Computed values

## BaIn2Sn4 [Cmmm]
r2SCAN results
interband imaginary permittivity ε″ at 3 eV: 13
interband imaginary permittivity ε″ at 5 eV: 3.8

## YZrTaN$_3$ [P2$_1$/m]
r2SCAN results
interband imaginary permittivity ε″ at 0.5 eV: 28
interband imaginary permittivity ε″ at 0.75 eV: 24
interband imaginary permittivity ε″ at 1 eV: 14
interband imaginary permittivity ε″ at 1.25 eV: 11
interband imaginary permittivity ε″ at 1.5 eV: 13
interband imaginary permittivity ε″ at 2 eV: 7.8